DFT results

Compound, Space group, Case, Method, Remark, Smallest-magnitude principal value of the ²⁷Al hyperfine tensor [MHz], Intermediate-magnitude principal component of A(²⁷Al) [MHz], Largest-magnitude principal value of the ²⁷Al hyperfine tensor [MHz]
wurtzite aluminum nitride, -, "Ni incorporated on the Al sublattice, charge -1, spin 1, about Cs symmetry, nucleus: Al with 4 N at 1.85 to 1.92 Å, 3.06 Å from the atom with the most spin", DFT-HSE06, the isotropic part lacks core polarization, -0.76, -2.26, -2.64
alpha-aluminum oxide, R-3c, "Mn incorporated on the Al sublattice, charge -1, spin 5/2, about C3 symmetry, nucleus: Al with 6 O at 1.83 to 2.02 Å, 2.82 Å from the atom with the most spin, mean of 3 alike", DFT-HSE06, the isotropic part lacks core polarization, -0.57, -0.61, 1.90